First-principles data

Au$_2$GaRhSc$_4$ (#166), P = 4.5 GPa
functional: vdW-DF3-opt1
density of states within about 0.2 eV of the Fermi energy: 0.652 states/eV per atom

CLu$_2$ (#166)
functional: DFT-r2SCAN
density of states within about 0.2 eV of the Fermi energy: 0.573 states/eV per atom
mean Fermi speed: 2.270 10⁵ m/s
Hill shear modulus: 44.42 GPa
modulus of elasticity (Hill average): 112.0 GPa
stiffness matrix element C11: 187.9 GPa
stiffness matrix element C12: 49.90 GPa

Ti4VSn3 (I4/mmm)
functional: PBEsol+SOC
density of states within about 0.2 eV of the Fermi energy: 0.818 states/eV per atom
largest local spin magnetic moment μ$_{spin}$: 0.502 Bohr magnetons
max. abs. orbital moment on a single atom: 0.013 Bohr magnetons

Nb$_7$Ti (#139)
functional: HSEsol
density of states within about 0.2 eV of the Fermi energy: 1.266 states/eV per atom
stiffness matrix element C13: 144.7 GPa
stiffness matrix element C33: 248.9 GPa
Hill-averaged Poisson ratio: 0.437
v$_L$ (polycrystal): 5.016 km/s
polycrystalline transverse sound velocity: 1.673 km/s